| formula | system | theory | remark | areal density of contacts from the film's O to the electrode's Ir [per nm²] | shortest length of contacts from the film's O to the electrode's Ir [Å] | mean length of contacts from the film's O to the electrode's Ir [Å] | areal density of contacts from the film's Hf to the electrode's O [per nm²] | shortest length of contacts from the film's Hf to the electrode's O [Å] | mean length of contacts from the film's Hf to the electrode's O [Å] |
|---|---|---|---|---|---|---|---|---|---|
| short-circuited capacitor of monoclinic P21/c Hf0.5Zr0.5O2 (001) between O-terminated IrO2(100) electrodes | 8 cation planes thick, ordered alloy, clamped to the polar phase's lattice, twofold axis a along the polar phase's long axis, rutile IrO2 strained to fit the film, abrupt single-domain model, at the wider of its two interfaces | r2SCAN+rVV10 | not checked against measurements; the film reconstructed here | 6.3 | 1.94 | 2.00 | 5.0 | 2.11 | 2.18 |